When LiAgAl<sub>2</sub>S<sub>4</sub> (I-4, tetragonal) is calculated with r²SCAN, the formation energy is -1.19 eV per atom.
We ran rev-vdW-DF2 on Te<sub>4</sub>I (R-3m, rhombohedral) and found that its net magnetic moment is 0.00 μB per atom.
We ran ensemble Monte Carlo (on r2SCAN's valleys corrected by HSE06) on Mg<sub>2</sub>Ga<sub>2</sub>SeS<sub>4</sub> (P-3m1, trigonal) (bands: hse06, direction: fastest, kelvin: 600, field: 100, length: 50) and found that its maximum drift velocity of electrons at 600 K is 1.20 10⁷ cm/s, its field at which electrons reach 90% of their maximum velocity at 600 K is 98 kV/cm, its fall of the electrons' velocity between the field of its maximum and twice that field at 600 K is 18 %, its drift velocity of electrons at 100 kV/cm and 600 K is 1.09 10⁷ cm/s, its mean energy of electrons at 100 kV/cm and 600 K is 0.189 eV and its mean velocity of electrons over their first 50 nm at 100 kV/cm and 600 K is 1.05 10⁷ cm/s.
We ran HSE06+D3 on WMoTe<sub>2</sub>Se<sub>2</sub> (P-6m2, hexagonal) and found that its volume is 20.9 Å³ per atom.
We ran r²SCAN on LiPd<sub>4</sub>O<sub>5</sub> (P4<sub>2</sub>/m, tetragonal) and found that its net magnetic moment is 0.00 μB per atom.
We ran AMSET without the carriers' screening of phonons (r2SCAN's bands fitted to HSE06's, with spin-orbit coupling) on β-As2Te3 (R-3m) (temperature: 300, bands: hse06, carriers: holes, doping: 19) and found that its share of polar phonons in the pure crystal's scattering of holes at 300 K is 88 %, its rate at which polar phonons scatter holes in the pure crystal at 300 K is 22.1 per ps, its conductivity with 10¹⁹ holes per cm³ at 300 K by AMSET is 574 S/cm and its Seebeck coefficient with 10¹⁹ holes per cm³ at 300 K by AMSET is 231 μV/K.
When Ba<sub>2</sub>Ni<sub>2</sub>Ir (R-3m, rhombohedral) is calculated with r2SCAN+rVV10, the density is 6.73 g/cm³, the energy above competing phases is 4 meV/atom, the cohesive energy is 4.51 eV/atom and the states at Fermi level is 0.53 per eV per atom.
When Ca<sub>2</sub>Bi<sub>2</sub>O<sub>7</sub> (Imma, orthorhombic) is calculated with r²SCAN, the density is 6.52 g/cm³, the energy above competing phases is -19 meV/atom and the cohesive energy is 4.46 eV/atom.
We ran HSE06, of the electrons alone, at long wavelengths on Sb<sub>3</sub>O<sub>3</sub>(BO<sub>3</sub>) (P-1, triclinic) and found that its birefringence is 0.246 and its refractive index is 1.714.
We ran HSE on LaMgZnNbN<sub>4</sub> (Cc, monoclinic) and found that its calculated least direct gap is 3.06 eV and its calculated band gap with spin-orbit coupling is 2.47 eV.
When 2H-WS<sub>2</sub> is calculated with r2SCAN+rVV10, the calculated least direct gap is 1.90 eV. Experiment gives it a smallest direct gap of 1.98 eV (300 K, A exciton transition energy, exciton binding not added).
We ran r²SCAN on Na<sub>2</sub>HgGeS<sub>4</sub> (Pmn2<sub>1</sub>, orthorhombic) and found that its density-of-states mass of the electrons is 0.28 mₑ, its density-of-states mass of the holes is 3.65 mₑ, its electrons' least distance to the next band, among the states near their edge is 0.87 eV, its electron mass in the lightest direction is 0.20 mₑ, its electron mass in the heaviest direction is 0.37 mₑ and its distance from the electrons' edge to the other spin's is 0.00 eV.
We ran the Boltzmann equation for a metal (on r2SCAN's electron-phonon coupling, with PBEsol's spin-orbit correction) on Pt<sub>3</sub>TeSe<sub>2</sub> (P-3m1, trigonal) (spin-orbit: if heavy) and found that its phonon-limited resistivity at 300 K in r2SCAN, with any correction for spin-orbit coupling is 23.60 μΩ cm, its phonon-limited resistivity at 300 K along the best direction is 18.04 μΩ cm, its ratio of the highest to the lowest resistivity by direction is 3.41, its mean free path of electrons at 300 K in r2SCAN, with any correction for spin-orbit coupling is 6.0 nm, its Drude lifetime of the electrons at 300 K in r2SCAN, with any correction for spin-orbit coupling is 9.5 fs and its resistivity at 300 K of a square wire 8 nm wide in r2SCAN, with any correction for spin-orbit coupling is 29.3 μΩ cm.
When Cs<sub>4</sub>Pr<sub>2</sub>Se<sub>3</sub>S<sub>4</sub> (P2, monoclinic) (gap: HSE06, wavelength: 589, thickness: 500) is calculated with r2SCAN with independent particles and HSE06's gap, the spread of the onset of absorption between polarisations is 0.78 eV, the absorption coefficient at 589 nm is 2.17 per μm, the limiting solar efficiency of a film 500 nm thick is 18.1 % and the electronic permittivity by independent particles is 4.90.
We ran r2SCAN+rVV10 on NaAlSn<sub>5</sub> (P1, triclinic) and found that its bulk modulus is 43 GPa.
When CrF2 (Pbcn) is calculated with r2SCAN+U, the calculated least direct gap is 2.07 eV.
When the (011) HfZrCu surface (Fmmm, orthorhombic) is calculated with r²SCAN, the surface energy is 1.91 J/m².
When Y<sub>2</sub>PaCo<sub>2</sub> (C2/c, monoclinic) is calculated with GGA-PBEsol, the volume is 20.4 Å³ per atom.
When the (010) Ge<sub>3</sub>SiO<sub>8</sub> surface (Cmmm, orthorhombic) is calculated with r²SCAN, the ionization potential is 8.17 eV.
We ran r²SCAN on FeCo4Al (C2/m) and found that its volume is 11.4 Å³ per atom.
When Na<sub>2</sub>SrCaHg<sub>2</sub>Bi<sub>2</sub> (I-42d, tetragonal) (temperature: 300, bands: hse06, carriers: holes, doping: 19) is calculated with AMSET without the carriers' screening of phonons (r2SCAN's bands fitted to HSE06's, with spin-orbit coupling), the mobility of holes at 300 K by AMSET is 406 cm²/(V s), the mobility of holes at 300 K by AMSET along the second-best axis is 436 cm²/(V s), the share of polar phonons in the pure crystal's scattering of holes at 300 K is 85 %, the rate at which polar phonons scatter holes in the pure crystal at 300 K is 20.4 per ps, the mobility with 10¹⁹ holes per cm³ at 300 K by AMSET is 297 cm²/(V s) and the conductivity with 10¹⁹ holes per cm³ at 300 K by AMSET is 479 S/cm.
When ScTaCN (P4/mmm, tetragonal) (spin-orbit: if heavy) is calculated with the bands' velocities (r2SCAN, with PBEsol's spin-orbit correction), the plasma energy in r2SCAN, with any correction for spin-orbit coupling is 6.22 eV.
When BiSbTe3 (C2/m) (temperature: 600, bands: hse06, carriers: electrons, doping: 19) is calculated with strained cells' stresses (r2SCAN+rVV10), the longitudinal modulus, as AMSET was given it is 47 GPa.
We ran HSE on InGaN<sub>2</sub> (I-42d, tetragonal) and found that its formation energy is -0.21 eV per atom.